Relaxed structures from a DFT study of atomic H adsorbed on Al-terminated θ-CuAl2(001) precovered with 19.2 H per nm²

They can include metastable forms and reference structures, such as a clean host or a free molecule. Learned potentials proposed many of the starting structures, and made any amorphous part.

A slab (Al64Cu24H29), relaxed in rev-vdW-DF2 with the first 48 atoms held:
117
Lattice="12.0884 0 0 0 12.0884 0 0 0 22.5" pbc="T T F"
Al 3.979 0.957 6
Al 10.023 0.957 6
Al 0.957 2.065 6
Al 7.001 2.065 6
Al 5.088 3.979 6
Al 11.132 3.979 6
Al 2.065 5.088 6
Al 8.11 5.088 6
Al 3.979 7.001 6
Al 10.023 7.001 6
Al 0.957 8.11 6
Al 7.001 8.11 6
Al 5.088 10.023 6
Al 11.132 10.023 6
Al 2.065 11.132 6
Al 8.11 11.132 6
Cu 0 0 7.218
Cu 6.044 0 7.218
Cu 3.022 3.022 7.218
Cu 9.066 3.022 7.218
Cu 0 6.044 7.218
Cu 6.044 6.044 7.218
Cu 3.022 9.066 7.218
Cu 9.066 9.066 7.218
Al 2.065 0.957 8.435
Al 8.11 0.957 8.435
Al 5.088 2.065 8.435
Al 11.132 2.065 8.435
Al 0.957 3.979 8.435
Al 7.001 3.979 8.435
Al 3.979 5.088 8.435
Al 10.023 5.088 8.435
Al 2.065 7.001 8.435
Al 8.11 7.001 8.435
Al 5.088 8.11 8.435
Al 11.132 8.11 8.435
Al 0.957 10.023 8.435
Al 7.001 10.023 8.435
Al 3.979 11.132 8.435
Al 10.023 11.132 8.435
Cu 0 0 9.653
Cu 6.044 0 9.653
Cu 3.022 3.022 9.653
Cu 9.066 3.022 9.653
Cu 0 6.044 9.653
Cu 6.044 6.044 9.653
Cu 3.022 9.066 9.653
Cu 9.066 9.066 9.653
Al 10.022 0.996 10.909
Al 7.035 2.03 10.901
Al 5.059 4.009 10.901
Al 7.036 8.111 10.901
Al 5.095 10.055 10.901
Al 8.064 11.126 10.905
Al 4.218 1.164 10.951
Al 1.172 1.827 10.961
Al 10.895 4.184 10.961
Al 1.858 4.852 10.968
Al 7.872 4.868 10.952
Al 4.228 7.224 10.956
Al 10.232 7.242 10.962
Al 1.2 7.871 10.974
Al 10.877 10.272 10.965
Al 1.844 10.892 10.963
H 2.99 0.02 11.196
H 0.026 3.043 11.194
H 9.094 6.02 11.195
H 3 6.072 11.196
H -0.001 9.067 11.154
Cu 12.06 0 12.202
Cu 3.048 3.015 12.198
Cu 9.042 2.997 12.185
Cu 6.047 6.044 12.185
Cu 12.085 6.04 12.214
Cu 3.051 9.066 12.2
Cu 9.038 9.09 12.187
Cu 6.066 12.084 12.171
Al 1.804 1.216 13.548
Al 7.851 1.202 13.503
Al 4.839 1.802 13.55
Al 10.854 1.794 13.508
H 0 3.019 13.528
Al 7.259 4.23 13.55
Al 4.246 4.822 13.498
Al 10.275 4.822 13.548
H 3.01 6.026 13.548
H 9.085 6.063 13.534
Al 7.84 7.266 13.491
Al 10.865 7.852 13.546
H 0.018 9.048 13.532
Al 1.217 10.284 13.546
Al 7.255 10.283 13.508
Al 4.248 10.87 13.491
H 3 12.069 13.536
H 9.091 0.022 13.635
H 6.023 3.042 13.598
Al 1.221 4.235 13.557
Al 1.814 7.254 13.56
Al 4.831 7.846 13.565
H 6.042 9.06 13.606
Al 10.264 10.875 13.568
H 4.467 1.399 15.044
H 10.523 1.478 15.034
H 1.441 1.594 15.049
H 7.454 1.575 15.003
H 10.631 4.433 15.047
H 4.605 4.493 15.016
H 7.652 4.614 15.043
H 7.491 7.599 15.01
H 4.619 10.552 15.008
H 7.619 10.657 15.015
H 1.591 4.596 15.061
H 4.446 7.456 15.059
H 10.485 7.514 15.052
H 1.448 7.64 15.059
H 10.665 10.462 15.053
H 1.575 10.645 15.052

A slab (Al64Cu24H29), relaxed in rev-vdW-DF2 with the first 48 atoms held:
117
Lattice="12.0884 0 0 0 12.0884 0 0 0 22.5" pbc="T T F"
Al 3.979 0.957 6
Al 10.023 0.957 6
Al 0.957 2.065 6
Al 7.001 2.065 6
Al 5.088 3.979 6
Al 11.132 3.979 6
Al 2.065 5.088 6
Al 8.11 5.088 6
Al 3.979 7.001 6
Al 10.023 7.001 6
Al 0.957 8.11 6
Al 7.001 8.11 6
Al 5.088 10.023 6
Al 11.132 10.023 6
Al 2.065 11.132 6
Al 8.11 11.132 6
Cu 0 0 7.218
Cu 6.044 0 7.218
Cu 3.022 3.022 7.218
Cu 9.066 3.022 7.218
Cu 0 6.044 7.218
Cu 6.044 6.044 7.218
Cu 3.022 9.066 7.218
Cu 9.066 9.066 7.218
Al 2.065 0.957 8.435
Al 8.11 0.957 8.435
Al 5.088 2.065 8.435
Al 11.132 2.065 8.435
Al 0.957 3.979 8.435
Al 7.001 3.979 8.435
Al 3.979 5.088 8.435
Al 10.023 5.088 8.435
Al 2.065 7.001 8.435
Al 8.11 7.001 8.435
Al 5.088 8.11 8.435
Al 11.132 8.11 8.435
Al 0.957 10.023 8.435
Al 7.001 10.023 8.435
Al 3.979 11.132 8.435
Al 10.023 11.132 8.435
Cu 0 0 9.653
Cu 6.044 0 9.653
Cu 3.022 3.022 9.653
Cu 9.066 3.022 9.653
Cu 0 6.044 9.653
Cu 6.044 6.044 9.653
Cu 3.022 9.066 9.653
Cu 9.066 9.066 9.653
Al 5.086 10.019 10.841
Al 3.962 0.987 10.905
Al 10.161 1.055 10.868
Al 7.176 1.845 10.918
Al 0.977 2.042 10.891
Al 11.109 3.996 10.887
Al 1.828 4.872 10.94
Al 7.896 4.883 10.94
Al 4.175 7.227 10.935
Al 10.237 7.161 10.911
Al 7.019 8.046 10.864
Al 0.977 8.107 10.882
Al 11.137 10.053 10.913
Al 2.04 11.133 10.873
Al 4.845 4.196 10.953
Al 7.799 10.788 11.117
H 6.078 3.082 11.21
H 3.039 6.019 11.239
H 8.974 12.008 11.249
H 9.055 6.031 11.276
Cu 0.017 0.01 12.15
Cu 9.115 8.937 12.112
Cu 2.981 9.075 12.144
Cu 5.954 0.036 12.16
Cu 2.999 3.02 12.197
Cu 9.075 3.021 12.162
Cu 0 6.036 12.186
Cu 6.042 6.081 12.197
H 8.324 10.143 12.797
Al 3.962 11.02 13.19
Al 10.977 2.022 13.271
Al 1.127 10.232 13.44
Al 1.806 1.242 13.493
Al 7.867 1.236 13.481
Al 4.809 1.874 13.505
H 6.096 3.025 13.484
Al 1.261 4.295 13.545
Al 7.289 4.285 13.543
Al 4.255 4.865 13.528
Al 10.281 4.872 13.501
Al 1.791 7.269 13.482
Al 7.862 7.296 13.516
Al 10.846 7.827 13.525
Al 4.841 7.927 13.497
H 6.184 9.037 13.526
H 8.942 11.982 13.538
H 8.963 5.956 13.555
H 3.042 6.073 13.558
H 12.056 9.006 13.659
H 0.094 3.029 13.809
H 3.024 0.087 13.91
Al 10.521 11.595 13.977
Al 6.438 10.632 14.058
H 10.602 1.152 14.696
H 4.767 10.595 14.658
H 1.358 1.48 15.01
H 4.598 1.489 15.038
H 7.55 1.587 15.003
H 4.633 4.45 15.018
H 10.605 4.429 15.001
H 10.466 7.393 15.014
H 1.499 7.627 15.008
H 7.539 7.633 15.039
H 4.476 7.658 15.024
H 1.484 10.628 14.95
H 1.615 4.65 15.059
H 7.609 4.553 15.076
H 10.569 10.56 15.176
H 7.4 10.746 15.308

A slab (Al64Cu24H29), relaxed in rev-vdW-DF2 with the first 48 atoms held:
117
Lattice="12.0884 0 0 0 12.0884 0 0 0 22.5" pbc="T T F"
Al 3.979 0.957 6
Al 10.023 0.957 6
Al 0.957 2.065 6
Al 7.001 2.065 6
Al 5.088 3.979 6
Al 11.132 3.979 6
Al 2.065 5.088 6
Al 8.11 5.088 6
Al 3.979 7.001 6
Al 10.023 7.001 6
Al 0.957 8.11 6
Al 7.001 8.11 6
Al 5.088 10.023 6
Al 11.132 10.023 6
Al 2.065 11.132 6
Al 8.11 11.132 6
Cu 0 0 7.218
Cu 6.044 0 7.218
Cu 3.022 3.022 7.218
Cu 9.066 3.022 7.218
Cu 0 6.044 7.218
Cu 6.044 6.044 7.218
Cu 3.022 9.066 7.218
Cu 9.066 9.066 7.218
Al 2.065 0.957 8.435
Al 8.11 0.957 8.435
Al 5.088 2.065 8.435
Al 11.132 2.065 8.435
Al 0.957 3.979 8.435
Al 7.001 3.979 8.435
Al 3.979 5.088 8.435
Al 10.023 5.088 8.435
Al 2.065 7.001 8.435
Al 8.11 7.001 8.435
Al 5.088 8.11 8.435
Al 11.132 8.11 8.435
Al 0.957 10.023 8.435
Al 7.001 10.023 8.435
Al 3.979 11.132 8.435
Al 10.023 11.132 8.435
Cu 0 0 9.653
Cu 6.044 0 9.653
Cu 3.022 3.022 9.653
Cu 9.066 3.022 9.653
Cu 0 6.044 9.653
Cu 6.044 6.044 9.653
Cu 3.022 9.066 9.653
Cu 9.066 9.066 9.653
Al 7.024 2.042 10.906
Al 5.064 4.002 10.906
Al 4.188 7.21 10.944
Al 0.98 8.086 10.906
Al 7.024 8.086 10.892
Al 5.064 10.046 10.892
Al 11.108 10.046 10.906
Al 7.9 10.922 10.944
Al 4.222 1.175 10.959
Al 10.232 1.166 10.956
Al 1.198 1.823 10.969
Al 10.89 4.22 10.969
Al 1.856 4.878 10.957
Al 7.866 4.87 10.959
Al 10.241 7.245 10.959
Al 1.847 10.888 10.959
H 0 3.022 11.143
H 2.995 0.027 11.195
H 9.069 0.003 11.237
H 3.019 6.042 11.237
H 9.093 6.018 11.195
Cu 3.044 3.023 12.199
Cu 9.043 3.021 12.199
Cu 6.04 6.048 12.181
Cu 0.001 6.066 12.199
Cu 3.025 9.062 12.181
Cu 9.062 9.07 12.181
Cu 6.048 12.085 12.181
Cu 12.087 12.066 12.199
Al 7.844 1.215 13.502
Al 10.86 1.795 13.544
H 0.001 3.02 13.509
Al 1.225 4.248 13.544
Al 4.241 4.83 13.501
Al 1.806 7.264 13.502
Al 7.846 7.263 13.482
Al 4.822 7.846 13.546
Al 7.263 10.287 13.546
Al 4.24 10.87 13.482
Al 10.28 10.868 13.501
H 3.025 0 13.552
H 9.082 0.017 13.553
Al 1.814 1.206 13.551
Al 4.831 1.802 13.559
H 6.046 3.019 13.584
Al 7.254 4.242 13.559
Al 10.271 4.837 13.55
H 3.009 6.032 13.554
H 9.065 6.048 13.552
Al 10.867 7.854 13.56
H 0.001 9.064 13.584
H 6.045 9.064 13.563
Al 1.219 10.278 13.559
H 1.429 1.593 15.045
H 7.471 1.558 15.014
H 10.661 4.45 15.043
H 4.62 4.484 15.012
H 1.464 7.64 15.014
H 7.491 7.619 14.996
H 4.599 10.511 14.993
H 10.626 10.491 15.012
H 7.631 10.653 15.05
H 4.462 1.425 15.061
H 10.519 1.453 15.058
H 1.57 4.592 15.057
H 7.628 4.62 15.059
H 4.459 7.48 15.051
H 10.492 7.484 15.061
H 1.598 10.649 15.059

A slab (Al64Cu24H29), relaxed in rev-vdW-DF2 with the first 48 atoms held:
117
Lattice="12.0884 0 0 0 12.0884 0 0 0 22.5" pbc="T T F"
Al 3.979 0.957 6
Al 10.023 0.957 6
Al 0.957 2.065 6
Al 7.001 2.065 6
Al 5.088 3.979 6
Al 11.132 3.979 6
Al 2.065 5.088 6
Al 8.11 5.088 6
Al 3.979 7.001 6
Al 10.023 7.001 6
Al 0.957 8.11 6
Al 7.001 8.11 6
Al 5.088 10.023 6
Al 11.132 10.023 6
Al 2.065 11.132 6
Al 8.11 11.132 6
Cu 0 0 7.218
Cu 6.044 0 7.218
Cu 3.022 3.022 7.218
Cu 9.066 3.022 7.218
Cu 0 6.044 7.218
Cu 6.044 6.044 7.218
Cu 3.022 9.066 7.218
Cu 9.066 9.066 7.218
Al 2.065 0.957 8.435
Al 8.11 0.957 8.435
Al 5.088 2.065 8.435
Al 11.132 2.065 8.435
Al 0.957 3.979 8.435
Al 7.001 3.979 8.435
Al 3.979 5.088 8.435
Al 10.023 5.088 8.435
Al 2.065 7.001 8.435
Al 8.11 7.001 8.435
Al 5.088 8.11 8.435
Al 11.132 8.11 8.435
Al 0.957 10.023 8.435
Al 7.001 10.023 8.435
Al 3.979 11.132 8.435
Al 10.023 11.132 8.435
Cu 0 0 9.653
Cu 6.044 0 9.653
Cu 3.022 3.022 9.653
Cu 9.066 3.022 9.653
Cu 0 6.044 9.653
Cu 6.044 6.044 9.653
Cu 3.022 9.066 9.653
Cu 9.066 9.066 9.653
Al 5.096 3.977 10.848
Al 10.032 1.006 10.908
Al 1.17 1.842 10.933
Al 7.054 2.008 10.916
Al 1.855 4.886 10.95
Al 7.876 4.87 10.94
Al 7.038 8.126 10.894
Al 5.095 10.061 10.891
Al 8.101 11.121 10.866
Al 10.893 4.188 10.962
Al 10.224 7.239 10.959
Al 4.234 7.253 10.953
Al 1.202 7.884 10.959
Al 10.891 10.27 10.963
Al 1.874 10.927 10.956
H 3.016 0.073 11.142
Al 4.298 1.222 11.14
H 0.014 3.043 11.198
H 9.08 6.029 11.217
H 0.004 9.068 11.17
H 3.008 6.095 11.279
Cu 6.14 12.022 12.125
Cu 12.063 0.012 12.194
Cu 9.034 3 12.195
Cu 3.011 3.068 12.177
Cu 6.058 6.076 12.175
Cu 12.073 6.061 12.217
Cu 3.053 9.098 12.212
Cu 9.047 9.097 12.186
Al 4.143 5.05 13.246
H 2.978 0.013 13.545
Al 1.769 1.24 13.514
Al 7.782 1.202 13.533
Al 10.825 1.797 13.514
H 6.125 2.895 13.528
H 0.029 2.976 13.508
Al 7.229 4.244 13.519
Al 10.258 4.837 13.537
Al 7.836 7.295 13.5
Al 10.851 7.888 13.539
H 0.073 9.021 13.533
Al 1.218 10.333 13.546
Al 7.281 10.311 13.518
Al 4.276 10.991 13.452
H 9.106 0.069 13.629
Al 1.161 4.274 13.558
H 9.035 6.033 13.554
Al 1.743 7.354 13.566
Al 4.823 7.943 13.578
H 6.114 9.044 13.635
Al 10.255 10.903 13.557
H 2.904 6.05 13.729
Al 4.54 2.536 14.016
H 4.513 4.208 14.693
H 1.513 1.622 15.039
H 10.649 4.428 15.026
H 7.505 4.587 15.05
H 10.477 7.514 15.04
H 7.51 7.581 15.033
H 10.69 10.454 15.023
H 4.645 10.602 14.958
H 7.683 10.64 15.027
H 7.486 1.543 15.06
H 10.562 1.48 15.053
H 1.584 4.516 15.072
H 4.486 7.444 15.055
H 1.445 7.648 15.101
H 1.556 10.668 15.063
H 4.458 1.523 15.229

A slab (Al64Cu24H29), relaxed in rev-vdW-DF2 with the first 48 atoms held:
117
Lattice="12.0884 0 0 0 12.0884 0 0 0 22.5" pbc="T T F"
Al 3.979 0.957 6
Al 10.023 0.957 6
Al 0.957 2.065 6
Al 7.001 2.065 6
Al 5.088 3.979 6
Al 11.132 3.979 6
Al 2.065 5.088 6
Al 8.11 5.088 6
Al 3.979 7.001 6
Al 10.023 7.001 6
Al 0.957 8.11 6
Al 7.001 8.11 6
Al 5.088 10.023 6
Al 11.132 10.023 6
Al 2.065 11.132 6
Al 8.11 11.132 6
Cu 0 0 7.218
Cu 6.044 0 7.218
Cu 3.022 3.022 7.218
Cu 9.066 3.022 7.218
Cu 0 6.044 7.218
Cu 6.044 6.044 7.218
Cu 3.022 9.066 7.218
Cu 9.066 9.066 7.218
Al 2.065 0.957 8.435
Al 8.11 0.957 8.435
Al 5.088 2.065 8.435
Al 11.132 2.065 8.435
Al 0.957 3.979 8.435
Al 7.001 3.979 8.435
Al 3.979 5.088 8.435
Al 10.023 5.088 8.435
Al 2.065 7.001 8.435
Al 8.11 7.001 8.435
Al 5.088 8.11 8.435
Al 11.132 8.11 8.435
Al 0.957 10.023 8.435
Al 7.001 10.023 8.435
Al 3.979 11.132 8.435
Al 10.023 11.132 8.435
Cu 0 0 9.653
Cu 6.044 0 9.653
Cu 3.022 3.022 9.653
Cu 9.066 3.022 9.653
Cu 0 6.044 9.653
Cu 6.044 6.044 9.653
Cu 3.022 9.066 9.653
Cu 9.066 9.066 9.653
Al 11.139 10.008 10.846
Al 9.999 0.976 10.898
Al 4.169 1.113 10.938
Al 1.14 1.846 10.925
Al 7.023 2.023 10.89
Al 5.063 3.987 10.89
Al 1.857 4.878 10.95
Al 7.87 4.866 10.949
Al 4.199 7.165 10.915
Al 10.227 7.228 10.939
Al 0.995 8.057 10.899
Al 7.035 8.089 10.884
Al 5.128 10.034 10.856
Al 8.066 11.116 10.888
Al 10.884 4.199 10.955
Al 1.761 10.82 11.051
H 0.022 3.072 11.194
H 9.085 6.017 11.229
H 2.961 12.023 11.242
H 3.007 6.042 11.274
Cu 3.116 8.979 12.136
Cu 9.033 9.072 12.147
Cu 12.003 0.027 12.159
Cu 3.038 3.006 12.177
Cu 9.03 3.004 12.187
Cu 6.043 6.027 12.175
Cu 0.001 6.077 12.201
Cu 6.037 12.064 12.177
H 2.428 10.219 12.856
Al 9.986 11.038 13.168
Al 1.791 1.231 13.496
Al 7.796 1.233 13.492
Al 4.81 1.809 13.536
Al 10.836 1.869 13.503
H 0.024 3.035 13.473
Al 7.248 4.231 13.545
Al 1.244 4.265 13.545
Al 4.244 4.807 13.483
Al 10.281 4.85 13.529
Al 1.831 7.273 13.509
Al 7.84 7.251 13.473
Al 10.9 7.928 13.499
H 0.142 9.058 13.541
Al 7.191 10.243 13.496
Al 4.2 10.909 13.473
H 3.018 0.05 13.611
H 6.042 3.008 13.557
H 2.983 5.981 13.561
H 9.093 6.071 13.568
Al 4.823 7.778 13.556
H 6.039 8.986 13.58
H 9.045 0.098 13.908
Al 0.341 10.655 14.095
H 10.773 10.615 14.666
H 4.487 1.396 15.04
H 10.632 1.477 15.035
H 1.393 1.588 14.997
H 7.408 1.591 15.001
H 4.616 4.435 14.99
H 10.657 4.432 15.019
H 7.63 4.614 15.043
H 7.52 7.615 14.992
H 1.517 7.65 15.024
H 10.515 7.661 15.023
H 4.445 10.384 14.957
H 7.564 10.59 15.01
H 1.565 4.572 15.071
H 4.468 7.401 15.061
H 1.355 10.759 15.304

A slab (Al64Cu24H28), relaxed in rev-vdW-DF2 with the first 48 atoms held:
116
Lattice="12.0884 0 0 0 12.0884 0 0 0 22.5" pbc="T T F"
Al 3.979 0.957 6
Al 10.023 0.957 6
Al 0.957 2.065 6
Al 7.001 2.065 6
Al 5.088 3.979 6
Al 11.132 3.979 6
Al 2.065 5.088 6
Al 8.11 5.088 6
Al 3.979 7.001 6
Al 10.023 7.001 6
Al 0.957 8.11 6
Al 7.001 8.11 6
Al 5.088 10.023 6
Al 11.132 10.023 6
Al 2.065 11.132 6
Al 8.11 11.132 6
Cu 0 0 7.218
Cu 6.044 0 7.218
Cu 3.022 3.022 7.218
Cu 9.066 3.022 7.218
Cu 0 6.044 7.218
Cu 6.044 6.044 7.218
Cu 3.022 9.066 7.218
Cu 9.066 9.066 7.218
Al 2.065 0.957 8.435
Al 8.11 0.957 8.435
Al 5.088 2.065 8.435
Al 11.132 2.065 8.435
Al 0.957 3.979 8.435
Al 7.001 3.979 8.435
Al 3.979 5.088 8.435
Al 10.023 5.088 8.435
Al 2.065 7.001 8.435
Al 8.11 7.001 8.435
Al 5.088 8.11 8.435
Al 11.132 8.11 8.435
Al 0.957 10.023 8.435
Al 7.001 10.023 8.435
Al 3.979 11.132 8.435
Al 10.023 11.132 8.435
Cu 0 0 9.653
Cu 6.044 0 9.653
Cu 3.022 3.022 9.653
Cu 9.066 3.022 9.653
Cu 0 6.044 9.653
Cu 6.044 6.044 9.653
Cu 3.022 9.066 9.653
Cu 9.066 9.066 9.653
Al 10.015 0.992 10.887
Al 7.053 2.012 10.903
Al 5.089 4.021 10.865
Al 7.034 8.11 10.905
Al 5.084 10.059 10.902
Al 10.874 10.24 10.941
Al 8.054 11.121 10.899
Al 4.234 1.183 10.967
Al 10.917 4.158 10.971
Al 1.865 4.849 10.951
Al 7.875 4.86 10.956
Al 4.236 7.224 10.957
Al 10.236 7.233 10.995
Al 1.219 7.838 10.971
Al 1.863 10.904 10.961
Al 1.255 1.768 11.147
H 0.052 2.997 11.114
H 0.005 9.036 11.124
H 2.981 0.051 11.212
H 9.087 6.018 11.188
H 3.004 6.075 11.18
Cu 3.124 3.078 12.149
Cu 9.046 2.994 12.183
Cu 0.019 6.021 12.212
Cu 6.061 6.054 12.189
Cu 3.035 9.051 12.203
Cu 9.023 9.093 12.176
Cu 12.001 12.048 12.163
Cu 6.058 12.08 12.182
Al 0.88 9.908 13.342
H 3.094 0.13 13.486
Al 7.83 1.209 13.521
Al 10.838 1.799 13.48
H 12.08 3.006 13.514
Al 1.269 4.134 13.529
Al 4.274 4.821 13.51
H 8.996 5.947 13.522
Al 7.918 7.273 13.498
Al 11.057 8.021 13.523
Al 7.247 10.281 13.511
Al 4.195 10.868 13.474
H 9.11 0.055 13.612
Al 4.776 1.84 13.582
H 6.065 2.995 13.571
Al 7.27 4.229 13.568
Al 10.322 4.88 13.557
H 3.042 6.023 13.552
Al 1.8 7.221 13.591
Al 4.834 7.843 13.571
H 6.001 9.101 13.641
Al 10.224 10.839 13.566
Al 1.491 0.409 13.971
H 1.428 10.86 14.673
H 10.437 7.478 14.9
H 10.588 1.455 15.018
H 7.484 1.576 15.033
H 1.629 4.506 15.035
H 4.67 4.484 15.019
H 7.506 7.605 15.002
H 4.467 10.569 15.017
H 7.629 10.673 15.011
H 4.508 1.432 15.093
H 10.629 4.438 15.053
H 7.622 4.58 15.077
H 4.465 7.446 15.067
H 1.497 7.559 15.123
H 10.657 10.55 15.079
H 1.423 1.463 15.154
